PBEsol gives a hexagonal VMoN₂(112̄0) slab in P6̄m2 (7.1 Å thick) a calculated band gap E_g of 0.00 eV.

In the lab, bulk ZrO2 (tetragonal, P42/nmc) shows a band gap of 5.8 eV. HSE06@PBE predicts that a t-ZrO₂(100) slab (10.9 Å thick) has a calculated band gap E_g of 5.48 eV.

As measured, bulk NbSe2 (P63/mmc) has a band gap of 0 eV (a metal, no gap). optB88-vdW gives a freestanding sheet of hexagonal NbSe₂ in P6₃/mmc (thickness of 2 layers) a calculated band gap E_g of 0.00 eV.

PW91 predicts that a (001) slab of TaC (thickness of about 9 Å, with substitution of the outermost Ta by Hf) has a calculated band gap E_g of 0.00 eV.

HSE06 gives Ba2YScSe5 in Cmc21 a calculated band gap E_g of 2.36 eV.

PBEsol predicts that orthorhombic In₂BN₃ in Cmc2₁ has a calculated band gap E_g of 0.97 eV.

rev-vdW-DF2 predicts that a sheet of ZrTiTe4 in P2/m (1 layer) has a calculated band gap E_g of 0.00 eV.

When bulk HfO2 (phase not stated) is measured, the band gap is 5.5 eV (approximate). HSE06@PBE predicts that an orthorhombic HfO₂(001) slab in Pbca (10.2 Å thick) has a calculated band gap E_g of 5.34 eV.

Experiment gives ZnSiAs2 (I-42d) a band gap of 1.7 eV (chalcopyrite, 298 K). PW91 predicts that chalcopyrite ZnSiAs₂ has a calculated band gap E_g of 1.11 eV.

PBE predicts that a (110) slab of LiI (thickness of about 11 Å, with substitution of the outermost I by Cl) has a calculated band gap E_g of 2.93 eV.

In the lab, AlAs (F-43m) shows a band gap of 2.15 eV (zincblende, 300 K, indirect). HSE06 gives zinc-blende AlAs in F-43m a calculated band gap E_g of 2.33 eV.

PW91 predicts that orthorhombic Y₃Sb₂P in Immm has a calculated band gap E_g of 0.00 eV.

TPSS gives La3Pt3In2Ga in Amm2 a calculated band gap E_g of 0.00 eV.

HSEsol gives a freestanding sheet of HfSn₃Se₈ a calculated band gap E_g of 0.91 eV.

PBE predicts that ZrTiN in Cmmm has a calculated band gap E_g of 0.00 eV.

Experiment gives LiNbO3 (R3c) an optical gap of 3.72 eV (single crystal, undoped). HSE06+D3(BJ) predicts that ferroelectric LiNbO₃ in R3c has a calculated band gap E_g of 4.99 eV.